{"compound": "CrMoNi6", "space_group": "Pmm2", "system": "1/1 superlattice", "method": "DFT-PBE", "average nearest-neighbor distance around Cr (CN = 12) [Å]": 2.529}
{"compound": "gallium selenide (GaSe)", "system": "two-dimensional (2D) nanosheet, 180°-twisted bilayer, Se-on-Se stacking", "method": "rev-vdW-DF2", "conduction band minimum below the vacuum level [eV]": 4.28}
{"compound": "platinum disulfide (PtS2)", "system": "two-dimensional (2D) nanosheet, bilayer, 0° twist, S atop S", "method": "rev-vdW-DF2", "bilayer E_bind per unit area [J/m2]": 0.202}
{"compound": "MgZnCd2O4", "space_group": "P-4m2", "system": "1/1 superlattice", "method": "WC", "B_0 [GPa]": 117}
{"compound": "cadmium bromide (CdBr2)", "system": "two-dimensional (2D) nanosheet, bilayer, 0° twist, Br over deeper-lying Br", "method": "r²SCAN+D3(BJ)", "calculated energy band gap [eV]": 3.75}
{"compound": "GaBiSb2Se6", "space_group": "P1", "system": "1 + 1 superlattice", "method": "RPBE", "CBM effective mass [m₀]": 0.55}
{"compound": "WSSe", "system": "two-dimensional (2D) nanosheet, bilayer, 0° twist, Se atop W", "method": "DFT-PBE", "remark": "doubtful", "conduction band minimum below the vacuum level [eV]": 4.71}
{"compound": "ordered Cd0.5Hg0.5Te", "space_group": "P2", "system": "1/1 superlattice", "method": "DFT-PBE", "average nearest-neighbor distance around Hg (CN = 2) [Å]": 2.795, "average nearest-neighbor distance around Cd (CN = 2) [Å]": 2.829}
{"compound": "Cr2RhCo", "space_group": "Fm-3m", "method": "DFT-PBEsol", "formation enthalpy [eV per atom]": 0.22}
{"compound": "V2GaN", "space_group": "P63/mmc", "method": "SCAN", "density of states within about 0.4 eV of the Fermi energy [states/eV per atom]": 0.714}
{"compound": "TaMoS4", "space_group": "Cm", "method": "optB88-vdW", "density of states within about 0.4 eV of the Fermi energy [states/eV per atom]": 0.493}
{"compound": "BiSbSTe2", "system": "two-dimensional (2D) nanosheet, 2L, θ = 180°, Te atop S", "method": "PBE+D3(BJ)", "remark": "doubtful", "conduction band minimum below the vacuum level [eV]": 4.29}
{"compound": "cobalt dioxide (CoO2)", "system": "two-dimensional (2D) nanosheet", "method": "LDA+U", "maximum local spin moment [μB]": 1.074}
{"compound": "PbSnSTe", "space_group": "R3m", "method": "DFT-r2SCAN", "average volume per atom [A^3/atom]": 29.4}
{"compound": "Al2AsP", "space_group": "P3m1", "system": "3 + 3 superlattice", "method": "GFN1-xTB (tight binding)", "average volume per atom [A^3/atom]": 21.5}
{"compound": "C15 ZrV2", "space_group": "Fd-3m", "method": "DFT-r2SCAN", "formation enthalpy [eV per atom]": 0.08}